First-principles data

Formula & Space group & Functional & Resistivity times mean free path along worst axis [×10⁻¹⁶ Ω m²] \\
\hline
BaPd2As2 & P2_1/m & r2SCAN & 92.0 \\